First-principles data

Sr₃ScCrO₆ (R3̄c, rhombohedral) by r²SCAN => max. atomic moment 2.35 μ_B, μ0M 0.00 T, energy of the lowest non-ferromagnetic order relative to the ferromagnetic state -10 meV per magnetic atom
half-Heusler ScRhTe by HSE => calculated lowest direct bandgap 1.07 eV, calculated band gap including spin-orbit coupling 0.98 eV
Rb₂Te₃ (Pnma, orthorhombic) by r2SCAN+rVV10 => bulk modulus K 16 GPa
V₃W₆Mo₂ (C2/m, monoclinic) by r²SCAN => shear modulus G 120 GPa, Young's modulus 314 GPa
GaZr₄N₃ (P6₃/mmc, hexagonal), zinc interstitial by r²SCAN => binding energy (BE) of one additional Zn atom -0.11 eV, intercalation voltage for one added Zn atom -0.06 V, V(host + one Zn atom) − V(host) 8.0 Å³, M_tot(host cell + one Zn atom) − M_tot(host cell) 0.00 μ_B
Co₄Ir₃ (Immm, orthorhombic), isolated Cr solute atom by r²SCAN => Cr solution enthalpy -0.60 eV, heat of solution of chromium at its solubility limit 0.52 eV, lattice volume change per dissolved chromium atom 0.8 Å³
Hf₂InB(0001) (P6₃/mmc, hexagonal) by RPBE => E_ads(H) from RPBE -1.20 eV
Co₄OsAl(201̄) (C2/m, monoclinic) by r²SCAN => surface energy per unit area 2.37 J/m2
Mg3Cu3Ga8 (Immm) by r²SCAN => net magnetization 0.00 μB/atom
CaZn2(PO4)2 (P-1) by r²SCAN => bulk modulus K 68 GPa
α-MnMoO4 (C2/m), element: O by r2SCAN+U => surface oxygen vacancy formation energy 4.37 eV
Ti₂WO₆ (P3̄1m, trigonal) by r2SCAN+U => crystal density 6.49 g/cc, energy relative to competing phases 56 meV per atom
Rb2ZnGeTe4 (I-42m), (110) surface by r²SCAN => surface energy per unit area 0.18 J/m2
MgBeSe₂ (I4̄2d, tetragonal), neutral magnesium vacancy by r2SCAN+rVV10 => net moment change per monovacancy (ΔM_vac) 2 μ_B
BaZr(BO₃)₂ (barium zirconium borate) (R3̄c, rhombohedral), (011̄8) surface plane by r²SCAN => semilocal ionization energy 6.49 eV, semi-local DFT electron affinity (EA) 1.63 eV
LiCo₂Ga (I4/mmm, tetragonal) by r²SCAN (remark: the magnetic order is undecided) => max. atomic moment 1.44 μ_B, μ0M 0.66 T, magnitude of the spin polarisation P at the Fermi energy 8 %